Calculated properties

HSE run on c-boron nitride, Si_{B} defect, charge 0, spin 1/2, about C3v symmetry, nucleus: B with 4 N at 1.54 to 1.58 Å, 2.62 Å from the atom with the most spin, mean of 3 alike (remark: this charge is never the stable one; the cell is far too small for this state) finished: C_Q(¹¹B) = 0.48 MHz, nuclear quadrupole coupling asymmetry η = 0.75, atomic spin population (Voronoi partitioning) = 0.010 electrons, integrated p spin density inside the atomic PAW sphere = 0.004 electrons